Simulation summary

SiCO2Cl (C2/m); r2SCAN meta-GGA (remark: doubtful); m_h* (harmonic average over directions): 2.057 m_e
Sr2GeTe2F2 (No. 115); PBEsol+SOC; m_h* (harmonic average over directions): 0.522 m_e
Cd2Mg3ZnS6 (No. 8); GGA-PBEsol; m_h* (harmonic average over directions): 0.533 m_e; VRH shear modulus G: 19.12 GPa; Hill Young's modulus E_H: 51.98 GPa; largest normal-mode wavenumber at the simulation cell's Brillouin-zone center: 373.5 cm^-1; VRH Poisson's ratio: 0.359; polycrystalline longitudinal sound velocity: 5.065 km/s
Al3P2As (I-4m2); GGA-PBEsol; m_h* (harmonic average over directions): 0.303 m_e; VRH shear modulus G: 43.80 GPa; Hill Young's modulus E_H: 111.5 GPa; elastic tensor component C11: 149.4 GPa; elastic tensor component C12: 34.81 GPa
Cs2ScInI4Br2 (No. 2); AM05 (remark: doubtful); m_h* (harmonic average over directions): 0.654 m_e
RhInBr6 (C2); rVV10 (remark: doubtful); m_h* (harmonic average over directions): 1.813 m_e
Lu2S2Se (No. 71); mTASK (remark: doubtful); m_h* (harmonic average over directions): 0.447 m_e
BaAl2Te4 (No. 66); DFT-LDA; m_h* (harmonic average over directions): 0.610 m_e
GaB3N2P2 (No. 44); r2SCAN+D3(BJ); m_h* (harmonic average over directions): 1.349 m_e
RbHgBiBr3Cl3 (No. 1); PBEsol+D3(BJ) (remark: doubtful); m_h* (harmonic average over directions): 4.548 m_e
CsNaS (No. 166); HSE06 hybrid DFT (remark: doubtful); m_h* (harmonic average over directions): 3.966 m_e
LiScAlBiO6 (No. 146); BEEF-vdW; m_h* (harmonic average over directions): 3.651 m_e; VRH shear modulus G: 67.33 GPa; Hill Young's modulus E_H: 171.4 GPa; elastic tensor component C11: 225.7 GPa; elastic tensor component C12: 92.63 GPa; elastic tensor component C13: 65.97 GPa
ordered Rb0.5Na0.5LiTe (No. 99); TASK (remark: doubtful); m_h* (harmonic average over directions): 0.909 m_e
CsLiZnTe2 (No. 156); GGA-PBEsol; m_h* (harmonic average over directions): 0.389 m_e; VRH shear modulus G: 14.44 GPa; Hill Young's modulus E_H: 36.42 GPa; elastic tensor component C11: 44.46 GPa; elastic tensor component C12: 16.24 GPa
BaSrGe (No. 216); TASK (remark: doubtful); m_h* (harmonic average over directions): 0.789 m_e
Rb2SeI4 (No. 139); LAK; m_h* (harmonic average over directions): 3.740 m_e
Ca3SrNb2O9 (P-3m1); DFT-LDA (remark: doubtful); m_h* (harmonic average over directions): 1.769 m_e
AgGaSTe (No. 24); GGA-PBEsol (remark: doubtful); m_h* (harmonic average over directions): 0.170 m_e
HgAl4As4Se (No. 160); r2SCAN meta-GGA; m_h* (harmonic average over directions): 0.322 m_e
TiIrP (No. 216); r2SCAN meta-GGA; m_h* (harmonic average over directions): 0.471 m_e
Cs2GaCl5 (I4mm); GGA-PBEsol (remark: doubtful); m_h* (harmonic average over directions): 2.611 m_e
SrGaP (P3m1); BEEF-vdW; m_h* (harmonic average over directions): 0.329 m_e; VRH shear modulus G: 25.42 GPa; Hill Young's modulus E_H: 62.82 GPa; elastic tensor component C11: 76.16 GPa; elastic tensor component C12: 21.75 GPa
LiAgIn2Se2S2 (C2); HSE12s; m_h* (harmonic average over directions): 0.498 m_e; VRH shear modulus G: 16.88 GPa; Hill Young's modulus E_H: 44.79 GPa; largest normal-mode wavenumber at the simulation cell's Brillouin-zone center: 333.3 cm^-1; formation energy referenced to the I-4 phases of LiAgIn2S4 and LiAgIn2Se4: 3.874 meV per atom; VRH Poisson's ratio: 0.327
ScInAl2N4 (R3m); r2SCAN meta-GGA; m_h* (harmonic average over directions): 0.699 m_e